First-principles data

crystal	space group	system	functional	remark	result
sublimation 2 Sn(Me)3(OH)(s) → Sn2C6H20O2(g)	-	chain structure, space group P21, an ordered model of a disordered crystal	rev-vdW-DF2	this method missed its lab check on differences between like compounds; this functional's sublimation energies depend on the pseudopotentials	ΔE_sub (static, no vibrations) 157.3 kJ/mol; ΔH_sub(298 K) 149.3 kJ/mol
hydroxylated h-La2O3(0001) slab carrying 10.0 OH groups per nm²	-	band of the bend of OH bonded to three La (mixed with the bend of OH bonded to two La; the 5th highest in wavenumber of 6 such; 6 modes per cell), 1.2 nm² cell	rev-vdW-DF2	such values missed their lab check in r2SCAN+rVV10; one of several forms of this termination	intensity-weighted average harmonic wavenumber 511 1/cm
free-standing (-111) slab of monoclinic (P21/c) ZrO2 with 8 cation layers	-	with 4 H2O taken up on each face per 44 Å² cell	r2SCAN+rVV10	not checked against measurements; some molecules are loosely bound and turn easily; sensitive to the arrangement of H	mean bond distance from O to its 3 nearest-neighbor cations at the surface where the vacuum level is lower 2.13 angstrom; average Bader charge Q_B of oxygen with 3 neighbouring cations at the face where the vacuum level is lower -1.32 e; mean bond distance from O to its 4 nearest-neighbor cations at the surface where the vacuum level is lower 2.20 angstrom; average Bader charge Q_B of oxygen with 4 neighbouring cations at the face where the vacuum level is lower -1.36 e; mean bond distance of OH attached to 1 cation on the side with the lower vacuum level 2.17 angstrom; average OH Bader charge on the termination with the lower vacuum level (species bound to 1 cation) -0.69 e
bixbyite In2O3	-	chromium at the indium position, charge +1, spin 1, on the In site with 6 O at a mean 2.19 Å, about C2 symmetry, nucleus: In with 6 O at 2.12 to 2.32 Å, 3.82 Å from the atom with the most spin, mean of 2 alike	PBEsol on HSE06 geometries	the isotropic part lacks core polarization	indium-115 isotropic HFC constant 16.2 MHz; anisotropic ¹¹⁵In hyperfine interaction constant b (A∥ = a + 2b) 0.76 MHz
third intermediate in the aqueous cleavage of the Si-O bond of Si(OSiH3)F2-OSiH3 (a cluster model of SiO2) by water	-	3 further explicit waters, in pure water, associative path; at this point: adduct	B3LYP-D4/C-PCM	-	Si–O distance to the leaving group 1.864 angstrom
underdense amorphous InGaZnO4 of density 4.75 g/cm³	-	In atom (with a share of the trapped electrons; neighbours O at 2.28 and 2.30 Å; nearest metal Zn at 3.41 Å; 3.56 Å from the defect) at interstitial H (charge -1; as a hydroxyl; nearest metals Ga at 2.3 Å, In at 2.6 Å, Zn at 3.0 Å, Ga at 3.1 Å and In at 3.1 Å)	DFT (r2SCAN)	not checked against measurements; a learned potential made the glass; metals trap two of the electrons, and in HSE06 such forms are almost never as stable as charge +1; without the cell's charged background, about 0.2 eV higher per unit of positive charge; with the core hole its sign may differ	In 1s XPS binding energy shift (initial-state approximation) referenced to the mean of all In sites in the defect-free film 0.08 eV; initial-state ΔBE(In 1s) vs. the same atom without the defect -0.42 eV
beta-Si3N4	-	interstitial titanium atom, net spin 2 μB at charge +2 and 3 μB at charge +1	hybrid DFT (HSE06)	-	configuration coordinate displacement ΔQ for the +2/+1 transition 0.65 amu^½ Å; maximum ionic displacement between the +2 and +1 charge states 0.04 angstrom
interstitial O at the metastable form of the Σ5 (310)[001] symmetric tilt grain boundary in θ-CuAl2	-	one solute atom per 0.91 nm²	RPBE	not checked against measurements; a lower structure may exist	segregation energy of the most favorable segregation site, with respect to an interstitial site in bulk CuAl2 (negative for binding) -0.29 eV
the gas-phase reaction [SnBr2]2 → 2 SnBr2	-	-	r2SCAN-D4//PBE0-D3(BJ)	-	dissociation enthalpy at 298 K 104.8 kJ/mol
(2×1) Si(100) with H on every dimer atom, one each, plus 2.5 adsorbed HCl per nm²	-	1.18 nm² cell	r2SCAN+rVV10	a rebuilt layer, which a real surface needn't reach	mean net atomic charge (Bader) of added H with 1 Si neighbors -0.66 e; mean H-Si bond distance for added H coordinated to 1 Si 1.488 angstrom
diamond-cubic Ge	-	antimony–vacancy pair (Sb(Ge)–Va(Ge)), net spin 1 μB at charge -2 and 0 μB at charge -3	hybrid DFT (HSE06)	less sure for a partly filled level; depends on the cell's size; such energies were too low in their lab check	photon energy of vertical emission on electron capture at charge -2, if radiative 0.19 eV; vertical electron photoionization energy of the defect in charge state -3 0.28 eV; vertical photoluminescence energy for hole capture at charge -3 0.51 eV; vertical photoionization energy for hole emission from charge state -2 0.60 eV
wurtzite GaN doped with 16.7% Sc on the cation sites	-	(0001) film at +3% biaxial strain, one quasi-random Ga40Sc8N48 cell	r2SCAN+rVV10	not checked against measurements	cell parameter a 3.332 angstrom; c 5.077 angstrom
gas-phase dissociative electron attachment e⁻ + GaMe2(OiPr) → GaMe(OiPr)⁻ + CH3	-	-	r2SCAN-D4//ωB97X-D3(BJ)	not checked against measurements	thermochemical reaction threshold ΔE(0 K) 1.52 eV
amorphous phase of In-Ga-Zn-O with 2:1:1 cation stoichiometry	-	O atom (bonded to 1 In and 3 Zn; 3.52 Å from the defect) at an O vacancy holding two H (charge +2; as one H on metal and a hydroxyl; the missing O was bonded to 3 In and 1 Zn; nearest metals Zn at 1.8 Å, In at 2.1 Å, In at 2.4 Å, In at 2.4 Å and Ga at 3.8 Å)	DFT (r2SCAN)	not checked against measurements; a learned potential made the glass; without the cell's charged background, about 0.2 eV higher per unit of positive charge; with the core hole its sign may differ	O 1s XPS binding energy shift (initial-state approximation) referenced to the mean of all O sites in the defect-free film 0.06 eV; initial-state ΔBE(O 1s) vs. the same atom without the defect 0.06 eV
free pair of neutral zinc and indium atoms	-	lowest electronic state found, head-on collision, by centre-of-mass energy	scalar-relativistic PBE0	not checked against measurements	classical turning point at 1000 eV 0.627 angstrom; classical turning point at 3000 eV 0.4534 angstrom
Mo adatom on Si-terminated A15 Mo3Si(110)	-	ideal cut, lowest-energy termination	DFT (PBEsol)	not checked against measurements	effective formation energy E_f,eff at T = 300 °C, referenced to the stoichiometric bulk 1.28 eV
Cl at the Σ13 (320) symmetric tilt grain boundary about [001] in fcc Cu	-	one solute atom per 0.69 nm²	DFT (r2SCAN)	not checked against measurements	solute segregation energy at the fracture surface, lowest-energy site of both surfaces, relative to a substitutional site in bulk Cu (negative means attraction to the surface) -4.16 eV
rutile GeO2	-	fluorine–vacancy defect pair (F(O)–Va(O)), in its lowest form at each charge	DD-r2SCAN	not checked against measurements	defect relaxation volume for q = 0 8.5 Å^3
free pair of neutral hydrogen and titanium atoms	-	lowest electronic state found, classical scattering by the repulsive part of the potential, by centre-of-mass energy	scalar-relativistic LDA	not checked against measurements	MTCS at 100 eV 0.791 Å²; MTCS at 300 eV 0.353 Å²; MTCS at 1000 eV 0.110 Å²; MTCS at 3000 eV 0.0295 Å²
a-HfO2 with a surface OH coverage of 6.7 per nm²	-	reaction HfCl4 → HfCl3* + Cl* at a full inhibitor layer of acetic acid (bound by AcOH + OH* → C2H3O2* + H2O; 6.7 per nm²), less one molecule per cell,, 1.19 nm² cell, gas at 10 Pa	transition-state theory on rev-vdW-DF2//r2SCAN+rVV10	not checked against measurements; one patch of a glass that a learned potential made; the product can fall back, so it assumes a further step that takes 1 s; with estimated vibrations	common logarithm of the net per-site reaction rate in s⁻¹ at 150 °C, competition from other reactions ignored -14.4; common logarithm of the net per-site reaction rate in s⁻¹ at 250 °C, competition from other reactions ignored -12.4; common logarithm of the net per-site reaction rate in s⁻¹ at 350 °C, competition from other reactions ignored -12.5
amorphous SiO2 with 4.1 OH per nm²	-	etch step (*O)2SiF2 + CH2F2(g) → (*O)SiF3 + *OCH2F (CH2F2 breaking the Si-O back bond; once the site has reacted with 1 HF), at the Si that starts bonded to F at 1.57, F at 1.58, O at 1.60 and O at 1.61 Å, whose 1.61 Å bond breaks, 1.45 nm² cell	transition-state theory on HSE06-D3(BJ)//r2SCAN+rVV10 with a ωB97M-V cluster correction	r2SCAN+rVV10 missed its lab check on barriers; one patch of a glass that a learned potential made; one site of one small amorphous model; the surface is metastable, as it has a lower form	log10(r/s⁻¹) for barrier crossing per vacant site from the gas at 1 Torr and 25 °C -33.4; log10(r/s⁻¹) for barrier crossing per vacant site from the gas at 1 Torr and 250 °C -18.6; log10(r/s⁻¹) for barrier crossing per vacant site from the gas at 1 Torr and 600 °C -10.4; log₁₀[k(25 °C)/s⁻¹] for reaction from the adsorbed complex -29.7; log₁₀[k(250 °C)/s⁻¹] for reaction from the adsorbed complex -12.1; log₁₀[k(600 °C)/s⁻¹] for reaction from the adsorbed complex -2.6
HBr adsorbed on bare θ-TaN(0001), ending in Ta	-	coverage 1.12 per nm², reacted: split into Br (on Ta) and H (on Ta), 1 Br-H bond opened	rev-vdW-DF2	the same calculation in r2SCAN+rVV10 missed its lab check; the surface is metastable, as it has a lower form; other products may be lower	energy change on reactive adsorption of the gas-phase molecule (negative if exothermic) -4.21 eV
the reaction HCOOH* → CHOH* + O* on Ru(0001) precovered with 9.8 CO per nm²	-	1.02 nm² cell	harmonic transition-state theory on optB88-vdW//rev-vdW-DF2	the same calculation in rev-vdW-DF2 missed its lab check on clean surfaces' barriers	log10 k_f(200 °C) in s⁻¹ -4.3; log10 k_f(300 °C) in s⁻¹ -1.6; log10 k_f(400 °C) in s⁻¹ 0.4; log10 of the site-normalized backward rate constant in s⁻¹ at unit coverages, 300 °C -0.1
wurtzite BeO	P63mc	In on Be's site	DD-RSH-CAM	-	d_min(In–O), q = -3 2.19 angstrom; distance of the In atom from the lattice site, charge -3 0.21 angstrom; d_min(In–O), q = -5 2.17 angstrom; distance of the In atom from the lattice site, charge -5 0.29 angstrom
acetic acid adsorbed on a free monolayer of MoS2	-	coverage 0.72 per nm², intact	ωB97M-V//r2SCAN+rVV10	not checked against measurements	adsorption energy, negative when adsorption is favourable -0.35 eV
wurtzite ZnO with Mg on 41.7% of the cation sites	-	stress-free, one quasi-random Zn28Mg20O48 cell, uniform polarization reversal through the layered hexagonal structure	DFT-LDA	not checked against measurements	ferroelectric switching energy barrier 42.7 meV per formula unit; end-point energy difference of the switching path (final minus initial) at fixed dopant arrangement 0.0 meV per formula unit
monoclinic (P21/c) Hf0.5Zr0.5O2 with Y on 6.25% of the cation sites and compensating vacancies on 1.56% of the O sites	-	clamped to the polar phase's (001) plane at +1% biaxial strain, in its own lowest orientation, one quasi-random Hf15Zr15Y2O63 cell	r2SCAN+rVV10	-	crystallographic density 7.706 g/cm3; effective frequency of the polar phonons 337 1/cm
*CCHCHCHC → *CCHCHCC + *H over Mo(110)	-	-	harmonic transition-state theory on r2SCAN+rVV10//rev-vdW-DF2	the same calculation in rev-vdW-DF2 missed its lab check on barriers	log10 k_f(200 °C) in s⁻¹ 7.8; log10 k_f(300 °C) in s⁻¹ 8.7; log10 k_f(400 °C) in s⁻¹ 9.3; log10 of the site-normalized backward rate constant in s⁻¹ at unit coverages, 300 °C 3.4
CH3C(C)C(C)CH3* → 2 CH3CC* on the Ru/Si-terminated (110) surface of CsCl-type RuSi	-	-	rev-vdW-DF2	not checked against measurements	reaction energy at infinite separation of the adsorbed species 0.95 eV
C2H5* dissociation into CH3* and CH2* on the Hf/N-terminated HfN(100) surface	-	-	optB88-vdW//rev-vdW-DF2	not checked against measurements; the program warned about an electronic state	reaction energy at infinite separation of the adsorbed species 0.29 eV
amorphous phase of In-Ga-Zn-O with 4:2:3 cation stoichiometry	-	O atom (neighbours Ga at 1.94 Å (which has 5 O), Zn at 1.96 Å (4 O), In at 2.21 Å (6 O), In at 2.25 Å (5 O); 2.45 Å from the defect) at an O vacancy (charge 0; the missing O was bonded to 3 In and 1 Zn; nearest metals In at 1.9 Å, In at 2.2 Å, Zn at 2.3 Å, In at 2.3 Å and Zn at 3.2 Å), 1 eV broadening, energy scale calibrated to ZnO's measured peak	LAK with a full core hole on r2SCAN geometries	such values missed their lab check; a learned potential made the glass; it may ionize in a larger cell	O K-edge onset energy (σ = 0.25 Mb) 531.75 eV; centre of gravity of the oxygen K-edge X-ray absorption spectrum over 528–548 eV 538.96 eV; O K-edge NEXAFS peak position (1st of 4) 533.6 eV; energy of the 2nd of 4 peaks in the O K-edge XANES 539.8 eV; position of the 3rd of 4 oxygen K-edge X-ray absorption peaks 544.2 eV; oxygen K-edge absorption peak energy (4th of 4 peaks) 546.9 eV
cubic TiN	Fm-3m	under a constant hydrostatic pressure of 4 GPa, in shear on (110) along [1-10], other stresses relaxed, stress and strain counted from the hydrostatic state	DFT (r2SCAN)	past the first instability in r2SCAN	ρv² of the slowest elastic wave under 14% shear strain 93.0 GPa; ρv² of the slowest elastic wave under 17.5% shear strain 45.5 GPa